Computed values

akimotoite (magnesium metasilicate), -1.5% biaxial strain in the (11-20) plane by PBEsol => strong optical absorption onset E_onset at 10 μm⁻¹ 7.145 eV, optical reflectivity at a wavelength of 589 nm 8.189 %, refractive index at 589 nm 1.802, extinction coefficient at 589 nm 0.000, refractive index at 193 nm 2.115, extinction coefficient at 193 nm 0.051; vs observed: unstrained MgSiO3 (clinoenstatite): refractive index = 1.654 (at 589 nm, single value for biaxial crystal)
orthorhombic nickel disulfide (Pnnm) by r2SCAN => electronic density of states near the Fermi level (within about 0.2 eV) 0.766 states/eV per atom
tetragonal In5GaTe8 (I-4), +1.5% uniaxial strain along [001] by PBEsol => electronic density of states near the Fermi level (within about 0.4 eV) 0.285 states/eV per atom, ΔE vs. the undeformed cell 0.604 meV atom⁻¹, uniaxial stress (tension positive) 0.410 GPa
monoclinic InGa6P4Sb3 (Cm), +1% uniaxial strain along [010] by r2SCANh => calculated lowest direct band-gap energy E_dir 0.867 eV, median energy of optical transitions 4.338 eV